DFT results

SnCo4Hf8Sb3 (space group Cm) was studied in r²SCAN, where its mean distance from Sn to its 9 nearest neighbours equals 2.897 Å and its mean distance from Sb to its 9 nearest neighbours equals 2.901 Å.